DFT (PBEsol) gives YUO4 [P4/mmm, No. 123] (under biaxial strain of +2.4% in the (001) plane, other dimensions fixed) (remark: doubtful) a calculated band gap of 0.00 eV. PET-OMAD-S (machine-learned potential) predicts that SrBa3Au4 [P3m1] (on the lattice of SrCa3Au4) has an elastic stiffness constant C44 of 17.46 GPa, a Poisson's ratio νH in the Hill approximation of 0.317, an aggregate compressional wave velocity VP of 2.080 km s⁻¹, a polycrystalline shear wave velocity of 1.078 km s⁻¹ and a Debye temperature from elastic wave velocities of 117.1 K. DFT (PBEsol) gives AgGaTe2 [I-42d] (+1% uniaxial strain along [110]) (remark: doubtful: the gap is so narrow that the bands may be inverted) an average electron effective mass of 0.04 m_0. HISS gives D019 MoCo3 a magnetic moment per atom of 1.47 Bohr magnetons per atom. optB88-vdW gives Ru4CoAu4 [I4/mmm] a magnetic moment per atom of 0.35 Bohr magnetons per atom. r2SCAN meta-GGA predicts that Zr4CrN5 [R-3m, No. 166] (+3.6% uniaxial deformation along [0001]) has a magnetic moment per atom of 0.22 Bohr magnetons per atom. DFT (PBEsol) predicts that Cs2RuCl5Br [I4mm, No. 107] (+0.75% uniaxial deformation along [100]) has a magnetic moment per atom of 0.22 Bohr magnetons per atom. rVV10 predicts that C6H8N2O2S [P2_1/c, No. 14] has a ΔEf of -0.30 eV/atom. r²SCAN+D3(BJ) gives C6H2B2Cl2Se4 [P-1, No. 2] (under 2 GPa pressure) a calculated minimum direct energy gap of 3.032 eV. r2SCAN meta-GGA predicts that Cd2SbPO6 [Cmcm, No. 63] has a volume of 14.5 Å^3/atom. DFT (PBEsol) gives Ag3AuHg2O8 [P-1, No. 2] (+1% uniaxial deformation along [100]) a calculated minimum direct energy gap of 0.799 eV. SevenNet-0 (machine-learned potential) predicts that Sr3Zn2Sn2 [Immm] (-3% biaxial strain in the (001) plane) has a total energy per atom referenced to zero strain of 8.217 meV/atom and an average in-plane normal stress (+ tensile, − compressive) of -1.407 GPa. r2SCAN meta-GGA gives FeSi5 [I4/mcm, No. 140] a density of states N(E) averaged over approximately EF ± 0.4 eV of 0.452 states/eV per atom. PET-OMAD-S (machine-learned potential) gives ZrW2TiC4 [C2/m] a lowest Γ-point phonon frequency excluding acoustic modes (imaginary reported as negative) of 121.9 cm⁻¹. TPSS predicts that La8Cu2Ag [C2/m, No. 12] (under biaxial strain of -2.4% in the (010) plane) has a density of states N(E) averaged over approximately EF ± 0.4 eV of 1.103 states/eV per atom. r2SCAN meta-GGA gives LaPdGaSi [Cmcm, No. 63] a bulk modulus K of 97 GPa.